{"compound": "diamond (C)", "system": "oxygen–oxygen defect pair (O(C)–O(C)), charge -1, spin 1/2, about Cs symmetry, nucleus: C with 4 C at 1.53 to 1.55 Å, 2.35 Å from the atom with the most spin", "method": "r2SCAN on HSE06 geometries", "remark": "in a test radical the isotropic part was over 25% off the all-electron value", "isotropic ¹³C hyperfine coupling a [MHz]": 30.4, "axial ¹³C hyperfine coupling b (A∥ = a + 2b) [MHz]": 2.76}
{"compound": "N dangling bond back-bonded to two Si with F added, near the interface of Si3N4 with the polar faces of GaN", "system": "5.4 Å into amorphous Si3N4 from interface 1 (Ga face, (0001), of GaN)", "method": "HISS", "remark": "one site in one model; a lower structure may be missing; the passivant doesn't stay bonded at the defect; the defect moves or rebonds away from this site; the same calculation in HSE06 missed its lab check", "transition level above valence band of GaN (-1/-2) [eV]": 3.17}